Computed values

Within r²SCAN+U, trigonal BaCe2ThO6 (space group P-3m1) is found to have an average volume per atom of 16.6 Å3/atom.
orthorhombic ReNiB (space group Pnma) (no spin) was studied in r²SCAN, where its compression modulus equals 343 GPa.
tetragonal Cs2SrSnI6 (space group P4/mmm) was studied in r²SCAN+rVV10, where its enthalpy of formation equals -1.43 eV/atom.
Within r²SCAN+rVV10, tetragonal RbNbO2S (space group P4mm) is found to have a total magnetic moment per atom of 0.00 μB/atom.